Task: estimate the r2SCAN+rVV10 result for Ni$_4$YPSe$_4$ (P3).
Answer: formation enthalpy -0.82 eV per atom

Q: What does HSE give for Al2VO4 (Imma)?
A: The formation enthalpy is -2.93 eV per atom.

When SiO2 (P3121) is measured, the formation enthalpy is -910.9 kJ/mol (low quartz (α-quartz), 298 K).
Q: What does r2SCAN+U give for low quartz (SiO$_2$)?
A: The formation enthalpy is -3.12 eV per atom.

Task: estimate the r²SCAN result for PtSr$_3$N$_2$S$_2$ (P2$_1$/c).
Answer: formation enthalpy -1.47 eV per atom